Computed values

Calculations on Ag<sub>2</sub>SbAsSe<sub>4</sub> (Imma) with DFT (r2SCAN) yield an interband part of Im ε(ω) at a photon energy of 3 eV of 28 and an interband part of Im ε(ω) at a photon energy of 5 eV of 3.0.

Calculations on CsK2PbCl5 (Immm) with r2SCAN shifted to the HSE06 gap + spin-orbit coupling yield a photon energy hν at the 1 per micron onset of direct absorption of 3.35 eV, a calculated offset of the absorption onset above the band gap of 0.08 eV, a photon energy hν at the 10 per micron onset of direct absorption of 3.35 eV, a linear absorption coefficient (direct transitions, 589 nm) of 0.00 per μm and a maximum theoretical PV efficiency for a 0.5-micrometer-thick absorber (direct absorption only) of 1.9 %.

Calculations on SnCaBa<sub>2</sub>S<sub>4</sub> (P2/m) with r2SCAN+rVV10 yield a G of 28.5 GPa, an elastic modulus of 72.6 GPa, a Poisson's ratio of 0.27, a volumetric mass density of 4.16 g cm⁻³, a bulk modulus −V(∂P/∂V) of 53.1 GPa and a universal anisotropic index of 1.1.

With DFT (r2SCAN), we obtain for Al<sub>2</sub>LaBaGe (Cmcm) a main component V<sub>zz</sub> of the EFG tensor at Ba of -2.24 ×10²¹ V/m², a quadrupole asymmetry parameter for barium of 0.41, a magnitude of the Ba quadrupole coupling constant of 12.8 MHz, a Ba NQR frequency ν<sub>NQR</sub> (highest line) of 6.58 MHz, a main component V<sub>zz</sub> of the EFG tensor at La of -3.63 ×10²¹ V/m² and a quadrupole asymmetry parameter for lanthanum of 0.16.